Calculated properties

Compound, System, Method, Remark, Result
calcium substituting for gallium at the 180-degree domain wall on (213̄0) in wurtzite GaN, "IDB* domain wall, kink-to-kink distance 2½ cells, step carried by the kinks already present, charge state q = -1, planar defect density of 1 per 87 Å² of wall", HSE06 on r2SCAN+rVV10 geometries, not checked against measurements, barrier for the same area of wall without the defect 1.137 eV
SiClF₃(ads) → SiF₃(ads) + Cl(ads) on Si-terminated NbSi₂(101̄2), -, harmonic transition-state theory on r2SCAN+rVV10//rev-vdW-DF2, the same calculation in rev-vdW-DF2 missed its lab check on barriers, "log10 of the forward rate constant in s⁻¹ (200 °C) 6.6; log10 of the forward rate constant in s⁻¹ (300 °C) 7.5; log10 of the forward rate constant in s⁻¹ (400 °C) 8.2; log10 of the backward rate constant in s⁻¹ (300 °C, per site at unit coverages) -0.3; log10 of the reaction probability per collision from the gas (300 °C) -5.8"
C2H4 adsorbed on Mo(111), -, optB88-vdW//rev-vdW-DF2, the same calculation in rev-vdW-DF2 missed its lab check, adsorption energy (negative if bound) -1.48 eV; formation energy (against CH4(g) and H2(g)) 0.83 eV
Zn in place of one Ni atom 0.1 Å below the Ni/Si-terminated NiSi(010) surface, "axes b < a < c, Zn relaxes off the site", rev-vdW-DF2, -, height of Zn above the clean surface's top atoms 0.51 Å; displacement of Zn from the lattice site 0.85 Å; distance from Zn to the nearest Ni 2.44 Å; distance from Zn to the nearest Si 2.57 Å; Bader charge of Zn 0.24 e; largest displacement of a host atom 0.98 Å